DFT results

We ran MACE-MPA-0 (machine-learned potential) on the point defect V_{Mg}^0 (site 3 of 4) in magnesium cadmium selenide (Mg4CdSe5) (Cm, monoclinic) (30-atom supercell, elemental reference states) and found that its formation energy E_f is 4.16 eV.

We ran r²SCAN+rVV10 on Te substituting for Br in BiBr3 (P-31m) (8.33% Te) and found that its cell spin magnetic moment is 1 Bohr magnetons and its largest atomic spin magnetic moment is 0.487 Bohr magnetons.

We ran r²SCAN on the point defect Hg_{Al} in 2H delafossite AgAlO2 (25% Hg-doped, under +1% (0001) epitaxial strain) (remark: doubtful: the moment doesn't fit the electron count, so bands are partly filled on this k-mesh) and found that its cell spin magnetic moment is 0.852 Bohr magnetons and its largest atomic spin magnetic moment is 0.317 Bohr magnetons.

We ran PBEsol on Ta substituting for Hf (3-fold site) in Hf8C5 (R-3m) (12.5% Ta) (remark: doubtful: the average over energy may be far from the value at the Fermi level itself, and can even change the other way) and found that its density of states within about 0.4 eV of the Fermi energy is 0.332 states/eV per atom.